Calculations on Ni6PtFe7 in P4/mmm with PBEsol yield a density of electronic states g(E) within roughly 0.4 eV on either side of the Fermi level of 0.810 states/eV per atom, a spin polarization near the Fermi level of -34.54 % and a largest on-site spin moment of 2.650 μ_B. Calculations on Ta2Sr5Sb2O15 in P3m1 with r2SCAN0 yield a calculated bandgap of 5.7 eV. With HSE12s, we obtain for Nb substituting for Sc (14-fold site) in Sc3VRu4 in P4/mmm (1 in 12) a density of electronic states g(E) within roughly 0.4 eV on either side of the Fermi level of 0.305 states/eV per atom. Calculations on a Cu substitutional on Ni in Ni4PtMo in F-43m (1 out of 16) with r2SCAN yield a lattice parameter a of 6.581 Å, an average distance from the impurity site to the 6 nearest atoms of 2.332 Å and a ΔV_atom/V_atom of 0.402 %. With HSE06+D3(BJ), we obtain for Zr3S3Se2Te in P3m1 a density of electronic states g(E) within roughly 0.4 eV on either side of the Fermi level of 0.181 states/eV per atom, a modulus of rigidity (Hill average) of 29.90 GPa, a Young's modulus E in the Hill approximation of 72.73 GPa, an elastic modulus C11 of 121.9 GPa, an elastic modulus C12 of 23.38 GPa and an elastic modulus C13 of 14.53 GPa. With PBEsol, we obtain for a Fe substitutional on Ni (next to 9 Ni and 3 Pt) in Ni5Pt3 in C2/m (1 out of 15) a density of electronic states g(E) within roughly 0.4 eV on either side of the Fermi level of 1.365 states/eV per atom, a spin polarization near the Fermi level of -46.52 %, a net spin magnetic moment per cell of 14.7 μ_B and a largest on-site spin moment of 2.934 μ_B. With r2SCAN, we obtain for a neutral native Zn interstitial in Zn3Cd2S2Te3 in R3m (30-atom supercell) a calculated largest energy gap near the Fermi level of 1.043 eV and a calculated energy gap between occupied and unoccupied states of 1.043 eV. With MACE-MPA-0 (machine-learned potential), we obtain for IrLu5LaTe2 in Amm2 a volume per atom of 27 Å^3/atom.